Computed values

crystal; case; theory; remark; Si 2p BE shift (zero at the mean line inside defect-free Si) [eV]
Si4O5N2-covered Si(001); "Si atom (bonded to 1 O at 1.65 Å and 3 Si at 2.32 to 2.36 Å; 3.7 Å from the defect's centre; 2.5 Å into the Si from the interface) at an N vacancy (charge 0; spin moment 1 μB; 1.0 Å into the amorphous Si4O5N2 from the interface) in a stack"; r2SCAN ΔSCF on HSE06 geometries; "atoms' shifts narrowly missed their lab check; one small model of the interface; the mean of any spin-split line; atoms move off their sites; the frozen core made Si's shifts 12% too large in test molecules"; 0.47